First-principles data

formula; system; functional; remark; result
low-density amorphous structure of InGaZnO4 at 5.24 grams per cubic centimetre; "Zn atom (bonded to 5 O; to 4 O without the defect; 3.78 Å from the defect) at an O vacancy holding one H (charge -1; as H on metal; the missing O was bonded to 2 In and 1 Zn; nearest metals In at 1.5 Å, In at 1.8 Å, Zn at 2.1 Å, Ga at 3.3 Å and Zn at 3.5 Å)"; HSE06 on r2SCAN geometries; "such values missed their lab check; a learned potential made the glass; it may ionize in a larger cell; metals trap two of the electrons, and in HSE06 such forms are almost never as stable as charge +1"; quadrupole coupling C_Q of ⁶⁷Zn -22.0 MHz
amorphous mixed oxide of indium, gallium and zinc in the atomic proportions 3:1:2; "Zn atom (bonded to 5 O; to 6 O without the defect; 3.79 Å from the defect) at an O vacancy holding one H (charge -1; as H on metal; the missing O was bonded to 3 In; nearest metals In at 1.9 Å, In at 2.2 Å, In at 2.2 Å, Zn at 3.5 Å and Zn at 3.5 Å)"; LAK on r2SCAN geometries; "such values missed their lab check; a learned potential made the glass; it may ionize in a larger cell; metals trap two of the electrons, and in HSE06 such forms are almost never as stable as charge +1; includes a lasting rearrangement of the glass"; quadrupole coupling C_Q of ⁶⁷Zn 21.8 MHz
amorphous In-Zn-O with In:Zn = 2:1; Zn atom (bonded to 3 O at 1.89 to 1.94 Å), defect-free, quenched sample 3; HSE06 on r2SCAN geometries; "such values missed their lab check; a learned potential made the glass"; quadrupole coupling C_Q of ⁶⁷Zn 51.6 MHz
amorphous Ga-Zn oxide (Ga:Zn = 1:5); Zn atom (bonded to 4 O at 1.94 to 2.01 Å) (the lower in coupling of 2 such), defect-free, quenched sample 5; r2SCAN; "such values missed their lab check; a learned potential made the glass"; "quadrupole coupling C_Q of ⁶⁷Zn 7.2 MHz; field-gradient asymmetry η 0.82"
amorphous In-Zn-O with In:Zn = 1:2; "Zn atom (bonded to 4 O; 2.95 Å from the defect) at an O vacancy with one H 2.9 Å away (charge -1; as H on metal; the missing O was bonded to 4 Zn; the metals nearest to the vacant site are Zn at 1.5 Å, Zn at 1.6 Å, Zn at 1.8 Å, Zn at 2.3 Å and Zn at 3.2 Å)"; r2SCAN; "such values missed their lab check; a learned potential made the glass; it may ionize in a larger cell; metals trap two of the electrons, and in HSE06 such forms are almost never as stable as charge +1"; "quadrupole coupling C_Q of ⁶⁷Zn 13.7 MHz; field-gradient asymmetry η 0.74"
amorphous Ga-Zn-O with Ga:Zn = 2:1; "Zn atom (bonded to 4 O and 1 H; to 5 O without the defect; 1.92 Å from the defect) at an O vacancy holding one H (charge +1; as H on metal; the missing O was bonded to 2 Ga and 1 Zn; nearest metals Ga at 1.7 Å, Zn at 2.0 Å, Ga at 2.5 Å, Zn at 2.9 Å and Ga at 3.1 Å)"; r2SCAN; "such values missed their lab check; a learned potential made the glass; includes a lasting rearrangement of the glass"; "quadrupole coupling C_Q of ⁶⁷Zn 21.5 MHz; field-gradient asymmetry η 0.53"
amorphous mixed oxide of indium, gallium and zinc in the atomic proportions 1:4:1; "Zn atom (bonded to 4 O; 3.65 Å from the defect) at an O vacancy holding two H (charge +2; as one H on metal and a hydroxyl; the missing O was bonded to 1 In, 1 Ga and 1 Zn; nearest metals Ga at 2.1 Å, Zn at 2.2 Å, In at 2.7 Å, Ga at 2.8 Å and Zn at 3.1 Å)"; HSE06 on r2SCAN geometries; "such values missed their lab check; a learned potential made the glass"; quadrupole coupling C_Q of ⁶⁷Zn 22.5 MHz
amorphous Ga-Zn-O with Ga:Zn = 1:2; "Zn atom (bonded to 4 O; 3.56 Å from the defect) at an O vacancy holding two H (charge +2; as one H on metal and a hydroxyl; the missing O was bonded to 2 Ga and 1 Zn; nearest metals Ga at 1.9 Å, Ga at 1.9 Å, Ga at 2.9 Å, Zn at 3.0 Å and Zn at 3.3 Å)"; HSE06 on r2SCAN geometries; "such values missed their lab check; a learned potential made the glass"; quadrupole coupling C_Q of ⁶⁷Zn 26.8 MHz
amorphous In-Zn-O with In:Zn = 1:3; "Zn atom (bonded to 4 O; 3.41 Å from the defect) at interstitial H (charge +1; as a hydroxyl; nearest metals Zn at 2.3 Å, Zn at 2.4 Å, Zn at 2.5 Å, Zn at 2.8 Å and In at 3.3 Å)"; LAK on r2SCAN geometries; "such values missed their lab check; a learned potential made the glass; includes a lasting rearrangement of the glass"; quadrupole coupling C_Q of ⁶⁷Zn 20.4 MHz
amorphous In-Zn-O with In:Zn = 5:1; "Zn atom (neighbours O at 1.89, 2.02, 2.03 and 2.05 Å; nearest metal In at 2.77 Å; 1.33 Å from the defect) at an O vacancy (charge +2; the missing O was bonded to 3 In and 1 Zn; nearest metals Zn at 1.3 Å, In at 2.3 Å, In at 2.4 Å, In at 2.9 Å and Zn at 3.2 Å)"; LAK on r2SCAN geometries; "such values missed their lab check; a learned potential made the glass; includes a lasting rearrangement of the glass"; "quadrupole coupling C_Q of ⁶⁷Zn -24.5 MHz; field-gradient asymmetry η 0.33"
amorphous In-Ga-Zn oxide (In:Ga:Zn = 5:1:6); "Zn atom (bonded to 4 O; 3.78 Å from the defect) at an O vacancy (charge +2; the missing O was bonded to 2 In and 1 Ga; nearest metals Ga at 1.8 Å, In at 2.4 Å, In at 2.6 Å, Zn at 3.2 Å and In at 3.5 Å)"; LAK on r2SCAN geometries; "such values missed their lab check; a learned potential made the glass"; quadrupole coupling C_Q of ⁶⁷Zn -19.2 MHz
amorphous mixed oxide of indium, gallium and zinc in the atomic proportions 1:3:6; "Zn atom (neighbours O at 1.97, 2.02 and 2.10 Å; H at 1.68 Å; nearest metal Ga at 3.01 Å; 1.68 Å from the defect) at interstitial H (charge -1; as H on metal; nearest metals Zn at 1.7 Å, Ga at 1.9 Å, Ga at 2.8 Å, In at 2.8 Å and Zn at 2.9 Å)"; r2SCAN; "such values missed their lab check; a learned potential made the glass; usually not the lowest form at this charge"; "quadrupole coupling C_Q of ⁶⁷Zn 20.6 MHz; field-gradient asymmetry η 0.79"
amorphous In-Zn-O with In:Zn = 1:5; "Zn atom (bonded to 4 O; 3.59 Å from the defect) (the higher in coupling of 2 such) at an O vacancy holding one H (charge +1; as H on metal; the missing O was bonded to 2 In and 2 Zn; nearest metals Zn at 2.0 Å, Zn at 2.0 Å, In at 2.2 Å, In at 2.9 Å and Zn at 3.2 Å)"; LAK on r2SCAN geometries; "such values missed their lab check; a learned potential made the glass"; quadrupole coupling C_Q of ⁶⁷Zn 8.9 MHz
amorphous In-Ga-Zn oxide (In:Ga:Zn = 1:1:4); "Zn atom (bonded to 4 O; 3.97 Å from the defect) at an O vacancy (charge +2; the missing O was bonded to 4 Zn; nearest metals Zn at 1.9 Å, Zn at 2.0 Å, Zn at 2.2 Å, Zn at 2.5 Å and Zn at 3.4 Å)"; r2SCAN; "such values missed their lab check; a learned potential made the glass; includes a lasting rearrangement of the glass"; "quadrupole coupling C_Q of ⁶⁷Zn 29.1 MHz; field-gradient asymmetry η 0.68"
amorphous Ga-Zn-O with Ga:Zn = 1:1; "Zn atom (bonded to 4 O; 3.06 Å from the defect) at interstitial H (charge -1; as a hydroxyl; nearest metals Zn at 2.5 Å, Ga at 2.5 Å, Zn at 2.5 Å, Ga at 2.6 Å and Ga at 3.0 Å)"; LAK on r2SCAN geometries; "such values missed their lab check; a learned potential made the glass; metals trap two of the electrons; includes a lasting rearrangement of the glass"; quadrupole coupling C_Q of ⁶⁷Zn -4.6 MHz
amorphous mixed oxide of indium, gallium and zinc in the atomic proportions 4:1:1; "Zn atom (neighbours O at 1.92, 2.06 and 2.13 Å; H at 1.56 Å; nearest metal Ga at 2.93 Å; 1.56 Å from the defect) at interstitial H (charge -1; as H on metal; nearest metals Zn at 1.6 Å, In at 2.4 Å, Ga at 2.9 Å, In at 3.0 Å and In at 3.0 Å)"; HSE06 on r2SCAN geometries; "such values missed their lab check; a learned potential made the glass; usually not the lowest form at this charge"; "quadrupole coupling C_Q of ⁶⁷Zn -40.8 MHz; field-gradient asymmetry η 0.40"
amorphous mixed oxide of indium, gallium and zinc in the atomic proportions 3:2:1; Zn atom (bonded to 4 O at 1.88 to 2.16 Å), defect-free, quenched sample 4; HSE06 on r2SCAN geometries; "such values missed their lab check; a learned potential made the glass"; quadrupole coupling C_Q of ⁶⁷Zn 31.5 MHz
amorphous mixed oxide of indium, gallium and zinc in the atomic proportions 1:1:2; "Zn atom (bonded to 3 O; to 4 O without the defect; 2.27 Å from the defect) at an O vacancy (charge 0; the missing O was bonded to 2 In, 1 Ga and 1 Zn; nearest metals Ga at 1.6 Å, In at 1.9 Å, Zn at 2.3 Å, In at 2.7 Å and Ga at 3.0 Å)"; r2SCAN; "such values missed their lab check; a learned potential made the glass; includes a lasting rearrangement of the glass"; "quadrupole coupling C_Q of ⁶⁷Zn 39.3 MHz; field-gradient asymmetry η 0.16"
amorphous mixed oxide of indium, gallium and zinc in the atomic proportions 1:3:2; Zn atom (bonded to 4 O at 1.94 to 2.04 Å), defect-free, quenched sample 8; HSE06 on r2SCAN geometries; "such values missed their lab check; a learned potential made the glass"; quadrupole coupling C_Q of ⁶⁷Zn 14.5 MHz
amorphous mixed oxide of indium, gallium and zinc in the atomic proportions 3:1:1; "Zn atom (bonded to 4 O; 3.75 Å from the defect) at an O vacancy (charge 0; the missing O was bonded to 1 In and 2 Ga; nearest metals In at 1.4 Å, Ga at 1.8 Å, Ga at 2.3 Å, In at 3.5 Å and In at 3.5 Å)"; HSE06 on r2SCAN geometries; "such values missed their lab check; a learned potential made the glass; it may ionize in a larger cell"; quadrupole coupling C_Q of ⁶⁷Zn 20.8 MHz
amorphous mixed oxide of indium, gallium and zinc in the atomic proportions 2:3:1; Zn atom (bonded to 4 O at 1.92 to 2.11 Å), defect-free, quenched sample 8; HSE06 on r2SCAN geometries; "such values missed their lab check; a learned potential made the glass"; quadrupole coupling C_Q of ⁶⁷Zn -24.8 MHz
amorphous mixed oxide of indium, gallium and zinc in the atomic proportions 2:1:3; "Zn atom (bonded to 4 O; 3.79 Å from the defect) at an O vacancy holding one H (charge +1; as H on metal; the missing O was bonded to 1 In, 1 Ga and 2 Zn; nearest metals Zn at 1.8 Å, Zn at 1.9 Å, In at 2.2 Å, Ga at 2.3 Å and Zn at 3.4 Å)"; HSE06 on r2SCAN geometries; "such values missed their lab check; a learned potential made the glass"; quadrupole coupling C_Q of ⁶⁷Zn 21.4 MHz
amorphous mixed oxide of indium, gallium and zinc in the atomic proportions 2:1:2; "Zn atom (bonded to 3 O and 1 H; to 4 O without the defect; 1.67 Å from the defect) at an O vacancy holding one H (charge +1; as H on metal; the missing O was bonded to 1 Ga and 3 Zn; nearest metals Zn at 2.0 Å, Zn at 2.2 Å, Ga at 2.3 Å, Zn at 2.7 Å and Zn at 3.3 Å)"; HSE06 on r2SCAN geometries; "such values missed their lab check; a learned potential made the glass"; quadrupole coupling C_Q of ⁶⁷Zn -16.6 MHz
amorphous mixed oxide of indium, gallium and zinc in the atomic proportions 10:1:1; "Zn atom (bonded to 4 O; to 5 O without the defect; 2.51 Å from the defect) at interstitial H (charge -1; as H on metal; nearest metals In at 1.9 Å, In at 2.0 Å, Zn at 2.5 Å, In at 3.0 Å and In at 3.6 Å)"; HSE06 on r2SCAN geometries; "such values missed their lab check; a learned potential made the glass; usually not the lowest form at this charge"; quadrupole coupling C_Q of ⁶⁷Zn -23.8 MHz
amorphous In-Zn-O with In:Zn = 1:1; "Zn atom (bonded to 4 O; 3.99 Å from the defect) at interstitial H (charge -1; as a hydroxyl; nearest metals Zn at 2.4 Å, Zn at 2.5 Å, Zn at 2.6 Å, Zn at 2.8 Å and In at 3.3 Å)"; HSE06 on r2SCAN geometries; "such values missed their lab check; a learned potential made the glass; it may ionize in a larger cell; metals trap two of the electrons, and in HSE06 such forms are almost never as stable as charge +1"; quadrupole coupling C_Q of ⁶⁷Zn 36.8 MHz